First-principles data

crystal & system & theory & remark & segregation energy, 6th atomic layer → first (top) atomic layer (negative = favourable) [eV] & energy change on moving the atom from the sixth layer to the second layer [eV] & energy change on moving the atom from the sixth layer to the third layer [eV] & segregation energy from layer 6 to layer 4, negative if favorable [eV] \\
\hline
clean AlSb (110) facet & neutral Sn atom on Al's site, lateral cell area of 1.61 nm² & RPBE//r²SCAN+rVV10 & r2SCAN+rVV10 missed its lab check & -0.82 & -0.30 & -0.27 & -0.17 \\
clean InAs (110) facet & neutral P atom on As's site, lateral cell area of 1.57 nm² & rev-vdW-DF2//r²SCAN+rVV10 & r2SCAN+rVV10 missed its lab check & 0.21 & 0.01 & 0.03 & 0.00 \\
clean GaAs(110) (ε∥ = −3.0%) & neutral In atom on Ga's site, lateral cell area of 1.27 nm² & rev-vdW-DF2//r²SCAN+rVV10 & r2SCAN+rVV10 missed its lab check & -0.27 & -0.18 & 0.00 & -0.02 \\
clean GaP (110) facet & neutral Si atom on Ga's site, lateral cell area of 1.25 nm² & RPBE//r²SCAN+rVV10 & r2SCAN+rVV10 missed its lab check & -0.66 & -0.50 & -0.38 & -0.23 \\